Simulation summary

LiZnGaO3 (Cmc21, #36) | a calculation of effective masses (r²SCAN on HSE06's structure, without spin-orbit coupling) | distance from the electrons' edge to the other spin's 0.00 eV | electrons' distance to the next band at their edge 2.52 eV | holes' least distance to the next band, among the states near their edge 0.29 eV | hole mass in the lightest direction 0.55 mₑ | distance from the holes' edge to the other spin's 0.00 eV | holes' distance to the next band at their edge 0.37 eV